Computed values

With harmonic transition-state theory on optB88-vdW//rev-vdW-DF2, we obtain for CH2CH* → CH2* + CH* on the Si-terminated HfSi(210) surface (b < c < a) (remark: the same calculation in rev-vdW-DF2 missed its lab check on barriers) a log10 k_fwd (s⁻¹) at 200 °C of -3.3, a log10 k_fwd (s⁻¹) at 300 °C of -0.4, a log10 k_fwd (s⁻¹) at 400 °C of 1.7 and a log10 of the reverse rate coefficient in s⁻¹ per surface site at 300 °C, for unit coverages of the reacting species of -1.4. Calculations on aqueous [LaF4(OH)(H2O)2]²⁻ (capped trigonal prismatic, singlet) with ωB97M-V/SMD//B3LYP-D4 with 12 explicit outer waters yield a net IAO charge on the outer-sphere waters of -0.64 e.